First-principles data

At the SOGGA level, Ag incorporated on the Au sublattice (next to 2 Au and 10 Cu) in Au3Cu13 in Amm2, #38 (substituted fraction x = 1/6) shows a substitution energy of 0.35 eV.

At the HSE06 level, Co substituting for Rh (14-fold site) in Rh3NiAl4 in P4/mmm (1 in 12) shows a substitution energy of 1.98 eV.

At the r²SCAN level, Mn incorporated on the Ru sublattice in La2LiO6Ru in C2/m, #12 (substituted fraction x = 1/4) (remark: not the ground state) shows a substitution energy of -1.89 eV.

According to MS1, Cr incorporated on the Re sublattice (next to 3 Re, 1 S, 3 Se and 2 Te) in Re2SSe2Te in P-1, #2 (substituted fraction x = 1/12) (remark: doubtful: it includes the strain energy of another functional's geometry) has a substitution energy of -0.08 eV.

At the HSE06 level, As incorporated on the Ge sublattice in CaGeMg in P4/nmm, #129 (substituted fraction x = 1/8) (remark: doubtful: it includes the strain energy of another functional's geometry) shows a substitution energy of -0.61 eV.

According to PET-OMAD-S (machine-learned potential), Se incorporated on the Te sublattice in SnTe2 in Pa-3, #205 (substituted fraction x = 1/16) has a substitution energy of -0.64 eV.

According to HSE06, P incorporated on the Ge sublattice (site 1 of 5) in C2Ge5Si6Sn in P1, #1 (substituted fraction x = 1/10) has a substitution energy of 0.05 eV.

According to vdW-DF-C09, Ag substituting for Zn in Y6RhZn in C2/m (1 in 4) (remark: doubtful: it includes the strain energy of another functional's geometry) has a substitution energy of 0.05 eV.

At the r²SCAN level, C incorporated on the Zn sublattice in ilmenite O3SnZn (substituted fraction x = 1/8) shows a substitution energy of 5.57 eV.

At the optB88-vdW level, Mg incorporated on the Al sublattice (site 4 of 4) in Al4AsGa4Sb7 in Cm, #8 (substituted fraction x = 1/12) (remark: doubtful: it includes the strain energy of another functional's geometry) shows a substitution energy of 0.32 eV.

At the SevenNet-l3i5 (machine-learned potential) level, Al incorporated on the Zn sublattice (site 1 of 3) in ordered Cd0.25Zn0.75Se in Cm, #8 (substituted fraction x = 1/12) shows a substitution energy of -0.50 eV.

At the r²SCAN+SOC level, Ti incorporated on the Nb sublattice in Hf2NbSb in P4/mmm, #123 (substituted fraction x = 1/8) shows a substitution energy of 0.13 eV.